harmonic transition-state theory on rev-vdW-DF2 gives SiHCH2CHCH2(ads) → CH2CHCH2(ads) + SiH(ads) on IrSi(011) with Si termination, axes b < a < c (remark: this method missed its lab check on barriers) a log10 k_f(200 °C) in s⁻¹ of 7.1, a log10 k_f(300 °C) in s⁻¹ of 8.4, a log10 k_f(400 °C) in s⁻¹ of 9.3 and a common logarithm of the rate constant of the back reaction in s⁻¹ per site, at 300 °C and unit coverages of 9.0.
harmonic transition-state theory on r2SCAN+rVV10//rev-vdW-DF2 predicts that the reaction Ta(CH3O)5* → Ta(CH3O)4* + CH3O* on Si-terminated TaSi2(10-12) (remark: the same calculation in rev-vdW-DF2 missed its lab check on barriers) has a log10 k_f(200 °C) in s⁻¹ of 11.9, a log10 k_f(300 °C) in s⁻¹ of 11.9, a log10 k_f(400 °C) in s⁻¹ of 11.9, a common logarithm of the rate constant of the back reaction in s⁻¹ per site, at 300 °C and unit coverages of 2.5 and a log₁₀ of the surface reaction probability per collision from the gas phase at 300 °C of 0.0.
harmonic transition-state theory on rev-vdW-DF2 predicts that CH4(ads) → CH3(ads) + H(ads) on IrAl(110) with mixed Al/Ir termination (remark: this method missed its lab check on barriers) has a log10 k_f(200 °C) in s⁻¹ of 4.8, a log10 k_f(300 °C) in s⁻¹ of 5.8, a log10 k_f(400 °C) in s⁻¹ of 6.5, a common logarithm of the rate constant of the back reaction in s⁻¹ per site, at 300 °C and unit coverages of 5.8 and a log₁₀ of the surface reaction probability per collision from the gas phase at 300 °C of -5.8.
harmonic transition-state theory on rev-vdW-DF2 gives the reaction SiH3SiHSiH3* → SiH3SiH* + SiH3* on Mo/Si-terminated tetragonal MoSi2(110) (remark: this method missed its lab check on barriers; an adsorbate has partly split) a log10 k_f(200 °C) in s⁻¹ of 8.4, a log10 k_f(300 °C) in s⁻¹ of 9.2 and a log10 k_f(400 °C) in s⁻¹ of 9.8.
harmonic transition-state theory on optB88-vdW//rev-vdW-DF2 predicts that CHCHO* dissociation to CHCO* + H* at the (110) surface of tungsten (remark: the same calculation in rev-vdW-DF2 missed its lab check on barriers) has a log10 k_f(200 °C) in s⁻¹ of 7.5, a log10 k_f(300 °C) in s⁻¹ of 8.5, a log10 k_f(400 °C) in s⁻¹ of 9.2 and a common logarithm of the rate constant of the back reaction in s⁻¹ per site, at 300 °C and unit coverages of 2.7.
harmonic transition-state theory on r2SCAN+rVV10//rev-vdW-DF2 predicts that the reaction Ti(N(CH3)2)2(NH)Cl* → Ti(N(CH3)2)2NCl* + H* on N/Ti-terminated TiN(100) (remark: the same calculation in rev-vdW-DF2 missed its lab check on barriers) has a log10 k_f(200 °C) in s⁻¹ of -3.4, a log10 k_f(300 °C) in s⁻¹ of -0.6, a log10 k_f(400 °C) in s⁻¹ of 1.4 and a common logarithm of the rate constant of the back reaction in s⁻¹ per site, at 300 °C and unit coverages of 5.0.
harmonic transition-state theory on RPBE//rev-vdW-DF2 predicts that the reaction AlH2Cl* → AlH2* + Cl* on Al/Sc-terminated Al3Sc(111) (remark: the saddle has no imaginary mode on a rigid slab) has a log10 k_f(200 °C) in s⁻¹ of 10.5, a log10 k_f(300 °C) in s⁻¹ of 10.8, a log10 k_f(400 °C) in s⁻¹ of 11.1, a common logarithm of the rate constant of the back reaction in s⁻¹ per site, at 300 °C and unit coverages of 9.6 and a log₁₀ of the surface reaction probability per collision from the gas phase at 300 °C of 0.0.
harmonic transition-state theory on optB88-vdW//rev-vdW-DF2 gives the NH2* + O* → NH* + OH* step on the (0001) surface of Ru (remark: the same calculation in rev-vdW-DF2 missed its lab check on barriers) a log10 of the forward rate constant in s⁻¹ at 200 °C, per site at unit coverages of -0.1, a log10 of the forward rate constant in s⁻¹ at 300 °C, per site at unit coverages of 2.3, a log10 of the forward rate constant in s⁻¹ at 400 °C, per site at unit coverages of 3.9 and a common logarithm of the rate constant of the back reaction in s⁻¹ per site, at 300 °C and unit coverages of 2.4.
harmonic transition-state theory on optB88-vdW//rev-vdW-DF2 gives C2H4* dissociation to CH2CH* + H* at the (111) surface of rhodium (remark: the same calculation in rev-vdW-DF2 missed its lab check on barriers) a log10 k_f(200 °C) in s⁻¹ of 7.8, a log10 k_f(300 °C) in s⁻¹ of 8.6, a log10 k_f(400 °C) in s⁻¹ of 9.1, a common logarithm of the rate constant of the back reaction in s⁻¹ per site, at 300 °C and unit coverages of 8.6 and a log₁₀ of the surface reaction probability per collision from the gas phase at 300 °C of 0.0.
harmonic transition-state theory on RPBE//rev-vdW-DF2 predicts that the Si(CH3)2(CHCH2)* fragmentation step giving Si(CH3)2* + CH2CH* on an Cu(111) slab has a log10 k_f(200 °C) in s⁻¹ of 3.9, a log10 k_f(300 °C) in s⁻¹ of 5.5, a log10 k_f(400 °C) in s⁻¹ of 6.7 and a common logarithm of the rate constant of the back reaction in s⁻¹ per site, at 300 °C and unit coverages of 11.9.
harmonic transition-state theory on RPBE//rev-vdW-DF2 gives the elementary step SiF2* → SiF* + F* on Si-covered Mo(110) with 14.3 preadsorbed Si atoms per nm² (1.12 nm² of surface per periodic cell) (remark: the saddle has no imaginary mode on a rigid slab) a log10 k_f(200 °C) in s⁻¹ of 3.3, a log10 k_f(300 °C) in s⁻¹ of 4.9, a log10 k_f(400 °C) in s⁻¹ of 6.0, a common logarithm of the rate constant of the back reaction in s⁻¹ per site, at 300 °C and unit coverages of 6.0 and a log₁₀ of the surface reaction probability per collision from the gas phase at 300 °C of -2.3.
harmonic transition-state theory on rev-vdW-DF2 predicts that the reaction of adsorbed Ti(CH3)Cl3 with adsorbed AlCl3 to give adsorbed Ti(CH3)Cl2 and adsorbed AlCl4 on Al-terminated γ-TiAl(110) (remark: this method missed its lab check on barriers; further bonds break past the saddle) has a log10 of the forward rate constant in s⁻¹ at 200 °C, per site at unit coverages of 5.0, a log10 of the forward rate constant in s⁻¹ at 300 °C, per site at unit coverages of 6.4, a log10 of the forward rate constant in s⁻¹ at 400 °C, per site at unit coverages of 7.3 and a common logarithm of the rate constant of the back reaction in s⁻¹ per site, at 300 °C and unit coverages of 12.4.
harmonic transition-state theory on r2SCAN+rVV10//rev-vdW-DF2 gives the reaction AlH3(N(CH3)3)* → AlH3* + N(CH3)3* on Al-terminated θ-CuAl2(001) precovered with 2.2 dmap per nm² (1.83 nm² cell, dmap: 1-dimethylamino-2-propoxide) (remark: the same calculation in rev-vdW-DF2 missed its lab check on clean surfaces' barriers; the surface itself rearranges; no saddle, and the path may rise further; may be too fast, as any rise to the separated fragments isn't counted) a log10 k_f(200 °C) in s⁻¹ of 11.6, a log10 k_f(300 °C) in s⁻¹ of 12.0, a log10 k_f(400 °C) in s⁻¹ of 12.3 and a log10 of the reactive uptake coefficient at 300 °C, excluding site blocking by the layer of 0.0.
harmonic transition-state theory on RPBE//rev-vdW-DF2 gives surface decomposition of CH3OH* to CH3O* + H* on the Si termination of tetragonal-phase WSi2(112) a log10 k_f(200 °C) in s⁻¹ of 9.1, a log10 k_f(300 °C) in s⁻¹ of 9.7, a log10 k_f(400 °C) in s⁻¹ of 10.2, a common logarithm of the rate constant of the back reaction in s⁻¹ per site, at 300 °C and unit coverages of -3.7 and a log₁₀ of the surface reaction probability per collision from the gas phase at 300 °C of -5.1.
harmonic transition-state theory on r2SCAN+rVV10//rev-vdW-DF2 gives the reaction CHCHC* → CHC* + CH* on Co/Si-terminated CoSi(100) (remark: the same calculation in rev-vdW-DF2 missed its lab check on barriers; the slab's lower magnetic state isn't used) a log10 k_f(200 °C) in s⁻¹ of -5.5, a log10 k_f(300 °C) in s⁻¹ of -2.2, a log10 k_f(400 °C) in s⁻¹ of 0.2 and a common logarithm of the rate constant of the back reaction in s⁻¹ per site, at 300 °C and unit coverages of 3.1.
harmonic transition-state theory on rev-vdW-DF2 predicts that TiCl2* + H* → TiCl* + HCl* on Al-terminated Al3Ti(110) (remark: this method missed its lab check on barriers) has a log10 of the forward rate constant in s⁻¹ at 200 °C, per site at unit coverages of -7.1, a log10 of the forward rate constant in s⁻¹ at 300 °C, per site at unit coverages of -3.3, a log10 of the forward rate constant in s⁻¹ at 400 °C, per site at unit coverages of -0.7 and a common logarithm of the rate constant of the back reaction in s⁻¹ per site, at 300 °C and unit coverages of 12.0.
harmonic transition-state theory on rev-vdW-DF2 predicts that the reaction TiF* + H* → Ti* + HF* on Si-terminated C49-TiSi2(021) (axes a < c < b) (remark: this method missed its lab check on barriers; only an estimate, as no saddle converged) has a log10 of the forward rate constant in s⁻¹ at 200 °C, per site at unit coverages of -17.2, a log10 of the forward rate constant in s⁻¹ at 300 °C, per site at unit coverages of -12.0, a log10 of the forward rate constant in s⁻¹ at 400 °C, per site at unit coverages of -8.3 and a common logarithm of the rate constant of the back reaction in s⁻¹ per site, at 300 °C and unit coverages of 8.5.
harmonic transition-state theory on rev-vdW-DF2 gives NH3* + Br* → NH2* + HBr* on Si-terminated NbSi2(10-12) (remark: this method missed its lab check on barriers) a log10 of the forward rate constant in s⁻¹ at 200 °C, per site at unit coverages of 0.0, a log10 of the forward rate constant in s⁻¹ at 300 °C, per site at unit coverages of 2.2, a log10 of the forward rate constant in s⁻¹ at 400 °C, per site at unit coverages of 3.7 and a common logarithm of the rate constant of the back reaction in s⁻¹ per site, at 300 °C and unit coverages of 8.7.
harmonic transition-state theory on r2SCAN+rVV10//rev-vdW-DF2 gives CH3CH2CH2(ads) → CH3CH2CH(ads) + H(ads) on NiSi(111) with mixed Ni/Si termination (remark: the same calculation in rev-vdW-DF2 missed its lab check on barriers; the barrier may be too low, as DFT didn't follow the whole path) a log10 k_f(200 °C) in s⁻¹ of -0.4, a log10 k_f(300 °C) in s⁻¹ of 1.9, a log10 k_f(400 °C) in s⁻¹ of 3.5 and a common logarithm of the rate constant of the back reaction in s⁻¹ per site, at 300 °C and unit coverages of 1.7.
harmonic transition-state theory on RPBE//rev-vdW-DF2 gives c-[CCH2CH2CHCCHCH2CH]* + O* → c-[CCCH2CH2CCHCH2CH]* + OH* on Ir(111) a log10 of the forward rate constant in s⁻¹ at 200 °C, per site at unit coverages of -0.1, a log10 of the forward rate constant in s⁻¹ at 300 °C, per site at unit coverages of 2.3, a log10 of the forward rate constant in s⁻¹ at 400 °C, per site at unit coverages of 3.9 and a common logarithm of the rate constant of the back reaction in s⁻¹ per site, at 300 °C and unit coverages of 1.4.
harmonic transition-state theory on rev-vdW-DF2 predicts that the reaction Ni(CH3CH(CH2)CH3)Cl* → NiCl* + CH3CH(CH2)CH3* on Al/Ni-terminated NiAl(110) (remark: this method missed its lab check on barriers) has a log10 k_f(200 °C) in s⁻¹ of 5.7, a log10 k_f(300 °C) in s⁻¹ of 6.9, a log10 k_f(400 °C) in s⁻¹ of 7.8 and a common logarithm of the rate constant of the back reaction in s⁻¹ per site, at 300 °C and unit coverages of 11.0.
harmonic transition-state theory on rev-vdW-DF2 predicts that the formation of NH2* and HI* from NH3* and I* on the nitrogen-terminated (10-11) facet of ε-TaN (remark: this method missed its lab check on barriers) has a log10 of the forward rate constant in s⁻¹ at 200 °C, per site at unit coverages of -9.6, a log10 of the forward rate constant in s⁻¹ at 300 °C, per site at unit coverages of -5.8, a log10 of the forward rate constant in s⁻¹ at 400 °C, per site at unit coverages of -3.1 and a common logarithm of the rate constant of the back reaction in s⁻¹ per site, at 300 °C and unit coverages of 4.7.
harmonic transition-state theory on rev-vdW-DF2 predicts that the reaction acac* → CH3CCHC(CH3)O* + O* on Si-terminated CoSi2(111) (acac: acetylacetonate) (remark: this method missed its lab check on barriers) has a log10 k_f(200 °C) in s⁻¹ of 7.2, a log10 k_f(300 °C) in s⁻¹ of 8.0, a log10 k_f(400 °C) in s⁻¹ of 8.4 and a common logarithm of the rate constant of the back reaction in s⁻¹ per site, at 300 °C and unit coverages of 8.0.
harmonic transition-state theory on RPBE//rev-vdW-DF2 predicts that the reaction SiBr* + H* → HBr* + Si* on Si-terminated TiSi(210) (axes b < c < a) (remark: only an estimate, as no saddle converged) has a log10 of the forward rate constant in s⁻¹ at 200 °C, per site at unit coverages of 2.6, a log10 of the forward rate constant in s⁻¹ at 300 °C, per site at unit coverages of 4.6, a log10 of the forward rate constant in s⁻¹ at 400 °C, per site at unit coverages of 6.0 and a common logarithm of the rate constant of the back reaction in s⁻¹ per site, at 300 °C and unit coverages of 11.2.